Computed values

beta-Si3N4, interstitial Pt (Pt_i), defect charge q = 0, n_def = 1 × 10^20 cm^-3, orientation-averaged by PBEsol (partly with r²SCAN force constants) + T-matrix and Boltzmann transport (remark: the same calculation in r2SCAN missed its lab check; may not be converged in the phonon mesh; the change in the bonds probably reaches beyond the atoms calculated; this method makes the pure crystal's conductivity far too high) => lattice thermal conductivity at room temperature with defect scattering from force-constant changes only (defect mass neglected) 103 W m⁻¹ K⁻¹
beta-SiC, substitutional Pb impurity at the C site (Pb_C), 1 × 10^20 defects per cm^3, each with charge +3 and 3 unpaired electrons, no phonon scattering by free carriers by HSE06 (partly with r²SCAN force constants) + T-matrix and Boltzmann transport (remark: the same calculation in r2SCAN missed its lab check on dopants that give free carriers; leaves out scattering by the defect's spin or reorientation; from a small supercell, whose images affect the defect strongly) => lattice thermal conductivity at room temperature with defect scattering from the mass difference only 165 W m⁻¹ K⁻¹
wurtzite ZnO (P63mc), substitutional Mn impurity at the Zn site (Mn_Zn), neutral defect with 5 unpaired electrons, concentration 1 × 10²⁰ cm⁻³, directionally averaged by r²SCAN + T-matrix and Boltzmann transport (remark: this method missed its lab check; leaves out scattering by the defect's spin or reorientation) => lattice thermal conductivity (T = 300 K, boundary mean free path Λb = 20 nm) 10.8 W m⁻¹ K⁻¹, lattice thermal conductivity (T = 300 K, boundary mean free path Λb = 100 nm) 21.2 W m⁻¹ K⁻¹, lattice thermal conductivity (T = 300 K, boundary mean free path Λb = 1000 nm) 34.7 W m⁻¹ K⁻¹
wurtzite AlN, substitutional Cr impurity at the Al site (Cr_Al), neutral defect with 3 unpaired electrons, concentration 1 × 10²⁰ cm⁻³, directionally averaged by HSE06 (partly with r²SCAN force constants) + T-matrix and Boltzmann transport (remark: the same calculation in r2SCAN missed its lab check; leaves out scattering by the defect's spin or reorientation; from a small supercell, whose images affect the defect strongly; the force constants are rough) => lattice thermal conductivity at room temperature with defect scattering from the mass difference only 240 W m⁻¹ K⁻¹, κ_lat at room temperature with the defect modeled as a pure force-constant perturbation 169 W m⁻¹ K⁻¹